{"compound": "interstitial Al in amorphous W₄N", "system": "atom relaxed after insertion at the largest voids, unweighted mean over sites", "method": "PBEsol on r2SCAN geometries", "remark": "not checked against measurements; a learned potential made the glass", "formation energy in the Al-rich limit (bulk Al reference) [eV]": 0.55}
{"compound": "interstitial Cu in amorphous HfAl₂O₅", "system": "charge +2, Fermi level at the gap centre, ⟨lowest-energy site⟩ averaged over the simulation cells", "method": "PBEsol on r2SCAN geometries", "remark": "not checked against measurements; a learned potential made the glass; the glass settled further in some cells", "formation energy in the Cu-rich limit (bulk Cu reference) [eV]": 2.00, "formation energy with μ_Cu set to the energy of an isolated Cu atom [eV]": -2.08}
{"compound": "interstitial Zn solute atom in hydrogenated amorphous silicon carbonitride SiCN:H (21% H)", "system": "charge +1, Fermi level at the gap centre, ⟨lowest-energy site⟩ averaged over the simulation cells", "method": "HSE06 on r2SCAN geometries", "remark": "not checked against measurements; the glass is a bond-switching model; the guest binds to a flaw of the glass in some cells; charge or spin leaves the guest in some cells", "formation energy with μ_Zn set to the energy of an isolated Zn atom [eV]": -0.30}
{"compound": "rhodium", "space_group": "Fm3̄m", "system": "fluorine interstitial defect (Fᵢ), F absorbed from F₂ gas into its preferred site, coordinated to 4 Rh", "method": "RPBE on rescaled r2SCAN geometries", "remark": "not checked against measurements", "solution energy without ZPE correction [eV]": 2.81, "dissolution energy with r2SCAN zero-point correction [eV]": 2.86}
{"compound": "NiSi", "space_group": "Pnma", "system": "In on Si's site, rich limits set by the pure elements or spontaneous vacancies, ignoring other compounds", "method": "optB86b-vdW on r2SCAN geometries", "remark": "not checked against measurements", "solution energy of In under Ni-rich conditions, relative to bulk In [eV]": 0.29, "solution energy of In under Si-rich conditions, relative to bulk In [eV]": 1.27}
{"compound": "an extra Mo atom in organosilicate glass (SiCOH) with one methyl group to three Si", "system": "charge +2, Fermi level at mid-gap, mean over cells' lowest sites", "method": "PBEsol on r2SCAN geometries", "remark": "not checked against measurements; the glass is a bond-switching model", "formation energy in the Mo-rich limit (bulk Mo reference) [eV]": 6.51, "formation energy with μ_Mo set to the energy of an isolated Mo atom [eV]": -0.61}
{"compound": "nickel monoaluminide", "space_group": "Pm3̄m", "system": "substitutional iron on the aluminum site (FeAl)", "method": "PBEsol on r2SCAN geometries", "remark": "not checked against measurements", "dissolution energy of Fe with elemental bulk Fe and Al as reference states [eV]": 1.54}
{"compound": "one extra Ru atom in organosilicate glass (SiCOH) with a 1:1 methyl:Si ratio", "system": "charge +1, Fermi level at the gap centre, ⟨lowest-energy site⟩ averaged over the simulation cells", "method": "DD-PBE0 on r2SCAN geometries", "remark": "not checked against measurements; the glass is a bond-switching model; this method may prefer other sites", "formation energy with μ_Ru set to the energy of an isolated Ru atom [eV]": -0.73}
{"compound": "one excess Mo atom in methyl-terminated silicate glass (SiCOH) having 2 methyl groups per 3 Si atoms", "system": "charge +1, Fermi level at the gap centre, ⟨lowest-energy site⟩ averaged over the simulation cells", "method": "DD-PBE0 on r2SCAN geometries", "remark": "not checked against measurements; the glass is a bond-switching model", "formation energy with μ_Mo set to the energy of an isolated Mo atom [eV]": -1.45}
{"compound": "platinum dialuminide", "space_group": "Fm3̄m", "system": "V_Al–N complex, N coordinated by 4 Al, one Pt displaced from its lattice site onto the Al sublattice, vacancy formation energy included, referenced to N₂ gas and elemental Al", "method": "r2SCAN", "remark": "not checked against measurements", "solution energy without ZPE correction [eV]": 2.70, "zero-point-corrected energy of solution ΔE_sol [eV]": 2.71}
{"compound": "ditantalum nitride", "space_group": "P3̄1m", "system": "V_Ta–O complex, O coordinated by 5 Ta and 2 N, vacancy formation energy included, O from H₂O releasing H₂, removed Ta referenced to elemental Ta", "method": "r2SCAN", "remark": "not checked against measurements", "solution energy without ZPE correction [eV]": 1.63, "zero-point-corrected energy of solution ΔE_sol [eV]": 1.42}
{"compound": "VN", "space_group": "P-6m2", "system": "Co on N's site", "method": "PBEsol on r2SCAN geometries", "remark": "not checked against measurements", "solution energy of Co relative to bulk Co and N₂ [eV]": 7.63}
{"compound": "N₃Nb₄", "space_group": "I4/mmm", "system": "substitutional aluminum on the nitrogen site (AlN), most favorable crystallographically distinct site", "method": "r2SCAN", "remark": "not checked against measurements", "solution energy of Al relative to bulk Al and N₂ [eV]": 7.46}
{"compound": "H-free amorphous silicon oxycarbide with 9 at.% C (Si₄₂C₁₀O₆₄ model)", "system": "one He atom, lowest-energy site in one cell, centered 2.94 Å from the nearest atom of the pristine glass, shortest contact He–O 2.94 Å", "method": "r2SCAN+rVV10", "remark": "not checked against measurements; the glass is a bond-switching model", "ΔE_sol (free gas → dissolved state, negative if exothermic) [eV]": -0.04, "solution-energy zero-point correction ΔE_ZPE [eV]": 0.02}
{"compound": "RuTi", "space_group": "Pm3̄m", "system": "V_Ti–H complex, 2 Ru and 2 Ti around the H atom, energy to form the vacancy counted, H₂ gas as the H source, removed Ti placed in a pure Ti reservoir", "method": "r2SCAN+rVV10 on rescaled r2SCAN geometries", "remark": "not checked against measurements; it has a very soft mode at the vacancy, so its vibrations are rough", "dissolution energy with r2SCAN zero-point correction [eV]": 3.56}
{"compound": "dimolybdenum nitride", "space_group": "I4₁/amd", "system": "substitutional cobalt on the molybdenum site (CoMo), chemical potentials bounded by the elemental phases or spontaneous vacancy formation, competing compounds not considered", "method": "r2SCAN", "remark": "not checked against measurements; the host's order may not be its lowest; the perfect host can distort, which makes this less sure; may not be converged with the cell's size", "solution energy of Co under Mo-rich conditions, relative to bulk Co [eV]": 0.00, "solution energy of Co under N-rich conditions, relative to bulk Co [eV]": -0.02}